Computed values

Compound & Space group & Case & Method & Remark & Result \\
\hline
InZn3Ca4 (100) surface & No. 139 & 10.4 Å film & N12 & doubtful & N(E) within ~0.2 eV of E_F 0.644 states/eV per atom \\
ordered Cd0.25Zn0.75Se0.75Te0.25 & No. 160 & - & PBEsol & - & directionally averaged hole effective mass (harmonic mean) 0.197 m0; shear modulus (VRH average) 23.26 GPa; modulus of elasticity (Hill average) 61.49 GPa; C11 95.12 GPa; C12 43.98 GPa; C13 35.56 GPa \\
SnAgY (10-10) surface & No. 186 & 4.0 Å film & r²SCAN & - & work function 4.02 eV \\
LaIrRhSb2 & P4/nmm & - & PBEsol & - & E_f -0.77 eV atom⁻¹ \\
Zn3K2O4 & No. 15 & N dopant on an O site (site 1 of 2), 1 in 16 & DD-PBE0 & - & calculated HOMO-LUMO energy gap ΔE_HL 3.087 eV; total magnetic moment per cell 1 μB; maximum atom-resolved spin moment 0.637 μB \\
Al3Cu4Ag & No. 156 & - & PBEsol & - & calculated energy gap 0.00 eV \\
Al3Zn3Ti2 & No. 47 & neutral vacancy on the Zn sublattice (next to 6 Al, 4 Ti and 2 Zn), 32-atom cell, from the pure elements & optB88-vdW & doubtful: it includes the strain energy of another functional's geometry & formation energy 1.78 eV \\
ZnLaSbS & No. 166 & Te dopant on a Sb site, 1 in 8 & r²SCAN & - & length of lattice vector a 4.643 angstrom; unit cell dimension c 34.90 angstrom; average bond length at the dopant site (4 nearest neighbors) 2.946 angstrom; ΔV_atom/V_atom 0.547 % \\
Ti2VNb2Cr2 & C2/m & - & MACE-MPA-0 (machine-learned potential) & - & S-wave velocity of the polycrystalline material 1.997 km s⁻¹; θ_D from the mean sound velocity 271.9 K \\
Al2MoTi & No. 44 & - & WC & doubtful: it includes the strain energy of another functional's geometry & E_f -0.26 eV atom⁻¹ \\
Mg2MnAu9 & P4/mmm & neutral Mg vacancy, 24-atom cell & HSE06 & - & N(E) within ~0.4 eV of E_F 0.263 states/eV per atom; spin polarization near the Fermi level -7.30 %; total magnetic moment per cell 9.708 μB; maximum atom-resolved spin moment 4.621 μB \\
AgPd4Sn & R3 & - & AM05 & - & N(E) within ~0.4 eV of E_F 0.592 states/eV per atom \\